Computed values

gaseous BClI2, name: chlorodiiodoborane by binary-encounter-Bethe (BEB) theory on G0W0 levels//ωB97X-D3(BJ) (remark: not checked against measurements) -> Maxwellian electron-impact ionization rate coefficient at Te = 2 eV 6.6e-16 m³/s, Maxwellian electron-impact ionization rate coefficient at Te = 3 eV 5e-15 m³/s, Maxwellian electron-impact ionization rate coefficient at Te = 5 eV 3e-14 m³/s, Maxwellian electron-impact ionization rate coefficient at Te = 10 eV 1.3e-13 m³/s
gaseous RuH3, name: ruthenium trihydride by binary-encounter-Bethe (BEB) theory on G0W0 levels//ωB97X-D3(BJ) (remark: not checked against measurements) -> Maxwellian electron-impact ionization rate coefficient at Te = 2 eV 4.1e-16 m³/s, Maxwellian electron-impact ionization rate coefficient at Te = 3 eV 2.9e-15 m³/s, Maxwellian electron-impact ionization rate coefficient at Te = 5 eV 1.6e-14 m³/s, Maxwellian electron-impact ionization rate coefficient at Te = 10 eV 7e-14 m³/s
gaseous Co(CO)2(NO)(PMe3), name: dicarbonyl(nitrosyl)(trimethylphosphine)cobalt by binary-encounter-Bethe (BEB) theory on Hartree-Fock orbitals with an ωB97M-V threshold (remark: not checked against measurements; its ionization threshold is unsure; spin-contaminated) -> Maxwellian electron-impact ionization rate coefficient at Te = 2 eV 7.7e-16 m³/s, Maxwellian electron-impact ionization rate coefficient at Te = 3 eV 4.3e-15 m³/s, Maxwellian electron-impact ionization rate coefficient at Te = 5 eV 2.4e-14 m³/s, Maxwellian electron-impact ionization rate coefficient at Te = 10 eV 1.3e-13 m³/s
gaseous InCl2(hmds), name: (bis(trimethylsilyl)amido)dichloroindium by binary-encounter-Bethe (BEB) theory on G0W0 levels//ωB97X-D3(BJ) (remark: not checked against measurements) -> Maxwellian electron-impact ionization rate coefficient at Te = 2 eV 7.7e-16 m³/s, Maxwellian electron-impact ionization rate coefficient at Te = 3 eV 7.1e-15 m³/s, Maxwellian electron-impact ionization rate coefficient at Te = 5 eV 5e-14 m³/s, Maxwellian electron-impact ionization rate coefficient at Te = 10 eV 2.7e-13 m³/s
gaseous TeBr2, name: tellurium dibromide by binary-encounter-Bethe (BEB) theory on G0W0 levels//ωB97X-D3(BJ) (remark: not checked against measurements) -> Maxwellian electron-impact ionization rate coefficient at Te = 2 eV 7.8e-16 m³/s, Maxwellian electron-impact ionization rate coefficient at Te = 3 eV 5.3e-15 m³/s, Maxwellian electron-impact ionization rate coefficient at Te = 5 eV 2.9e-14 m³/s, Maxwellian electron-impact ionization rate coefficient at Te = 10 eV 1.3e-13 m³/s
gaseous NI2, name: nitrogen diiodide by binary-encounter-Bethe (BEB) theory on G0W0 levels//ωB97X-D3(BJ) (remark: not checked against measurements) -> Maxwellian electron-impact ionization rate coefficient at Te = 2 eV 6.5e-16 m³/s, Maxwellian electron-impact ionization rate coefficient at Te = 3 eV 4.6e-15 m³/s, Maxwellian electron-impact ionization rate coefficient at Te = 5 eV 2.5e-14 m³/s, Maxwellian electron-impact ionization rate coefficient at Te = 10 eV 1.1e-13 m³/s
gaseous PMe2(SiMe3), name: dimethyl(trimethylsilyl)phosphine by binary-encounter-Bethe (BEB) theory on G0W0 levels//ωB97X-D3(BJ) (remark: not checked against measurements) -> Maxwellian electron-impact ionization rate coefficient at Te = 2 eV 8.8e-16 m³/s, Maxwellian electron-impact ionization rate coefficient at Te = 3 eV 6.2e-15 m³/s, Maxwellian electron-impact ionization rate coefficient at Te = 5 eV 3.7e-14 m³/s, Maxwellian electron-impact ionization rate coefficient at Te = 10 eV 1.8e-13 m³/s
gaseous Ga(OMe), name: methoxogallium by binary-encounter-Bethe (BEB) theory on G0W0 levels//ωB97X-D3(BJ) (remark: not checked against measurements) -> Maxwellian electron-impact ionization rate coefficient at Te = 2 eV 2.8e-16 m³/s, Maxwellian electron-impact ionization rate coefficient at Te = 3 eV 2.1e-15 m³/s, Maxwellian electron-impact ionization rate coefficient at Te = 5 eV 1.2e-14 m³/s, Maxwellian electron-impact ionization rate coefficient at Te = 10 eV 5.9e-14 m³/s
gaseous CoOF2, name: difluorooxocobalt by binary-encounter-Bethe (BEB) theory on G0W0 levels//ωB97X-D3(BJ) (remark: not checked against measurements) -> Maxwellian electron-impact ionization rate coefficient at Te = 2 eV 2.9e-17 m³/s, Maxwellian electron-impact ionization rate coefficient at Te = 3 eV 4.2e-16 m³/s, Maxwellian electron-impact ionization rate coefficient at Te = 5 eV 4.3e-15 m³/s, Maxwellian electron-impact ionization rate coefficient at Te = 10 eV 3.1e-14 m³/s
gaseous CH2CHO, name: vinoxy radical by binary-encounter-Bethe (BEB) theory on G0W0 levels//ωB97X-D3(BJ) (remark: not checked against measurements) -> Maxwellian electron-impact ionization rate coefficient at Te = 2 eV 1e-16 m³/s, Maxwellian electron-impact ionization rate coefficient at Te = 3 eV 9.2e-16 m³/s, Maxwellian electron-impact ionization rate coefficient at Te = 5 eV 6.6e-15 m³/s, Maxwellian electron-impact ionization rate coefficient at Te = 10 eV 3.8e-14 m³/s
gaseous BCl2I, name: dichloroiodoborane by binary-encounter-Bethe (BEB) theory on G0W0 levels//ωB97X-D3(BJ) (remark: not checked against measurements) -> Maxwellian electron-impact ionization rate coefficient at Te = 2 eV 3.9e-16 m³/s, Maxwellian electron-impact ionization rate coefficient at Te = 3 eV 3.3e-15 m³/s, Maxwellian electron-impact ionization rate coefficient at Te = 5 eV 2.1e-14 m³/s, Maxwellian electron-impact ionization rate coefficient at Te = 10 eV 1e-13 m³/s
gaseous CoMe2, name: dimethylcobalt by binary-encounter-Bethe (BEB) theory on G0W0 levels//ωB97X-D3(BJ) (remark: not checked against measurements) -> Maxwellian electron-impact ionization rate coefficient at Te = 2 eV 3.2e-16 m³/s, Maxwellian electron-impact ionization rate coefficient at Te = 3 eV 2.3e-15 m³/s, Maxwellian electron-impact ionization rate coefficient at Te = 5 eV 1.4e-14 m³/s, Maxwellian electron-impact ionization rate coefficient at Te = 10 eV 7.1e-14 m³/s
gaseous SbCl2(NiPr2), name: dichloro(diisopropylamido)antimony by binary-encounter-Bethe (BEB) theory on Hartree-Fock orbitals with an ωB97M-V threshold (remark: not checked against measurements) -> Maxwellian electron-impact ionization rate coefficient at Te = 2 eV 6.4e-16 m³/s, Maxwellian electron-impact ionization rate coefficient at Te = 3 eV 5.1e-15 m³/s, Maxwellian electron-impact ionization rate coefficient at Te = 5 eV 3.4e-14 m³/s, Maxwellian electron-impact ionization rate coefficient at Te = 10 eV 1.9e-13 m³/s
gaseous Co(CO)2(NO)(NCMe), name: (acetonitrile)dicarbonyl(nitrosyl)cobalt by binary-encounter-Bethe (BEB) theory on G0W0 levels//ωB97X-D3(BJ) (remark: not checked against measurements; spin-contaminated) -> Maxwellian electron-impact ionization rate coefficient at Te = 2 eV 8.5e-16 m³/s, Maxwellian electron-impact ionization rate coefficient at Te = 3 eV 4.8e-15 m³/s, Maxwellian electron-impact ionization rate coefficient at Te = 5 eV 2.5e-14 m³/s, Maxwellian electron-impact ionization rate coefficient at Te = 10 eV 1.3e-13 m³/s
gaseous GeH2(NMe2), name: (dimethylamido)dihydridogermanium by binary-encounter-Bethe (BEB) theory on G0W0 levels//ωB97X-D3(BJ) (remark: not checked against measurements) -> Maxwellian electron-impact ionization rate coefficient at Te = 2 eV 6.7e-16 m³/s, Maxwellian electron-impact ionization rate coefficient at Te = 3 eV 4.1e-15 m³/s, Maxwellian electron-impact ionization rate coefficient at Te = 5 eV 2.2e-14 m³/s, Maxwellian electron-impact ionization rate coefficient at Te = 10 eV 1e-13 m³/s
gaseous Fe(chd)(CO)2, name: dicarbonyl(1,3-cyclohexadiene)iron by binary-encounter-Bethe (BEB) theory on Hartree-Fock orbitals with an ωB97M-V threshold (remark: not checked against measurements; its ionization threshold is unsure; a ground state's spin is unsure) -> Maxwellian electron-impact ionization rate coefficient at Te = 2 eV 1.1e-15 m³/s, Maxwellian electron-impact ionization rate coefficient at Te = 3 eV 6e-15 m³/s, Maxwellian electron-impact ionization rate coefficient at Te = 5 eV 3.1e-14 m³/s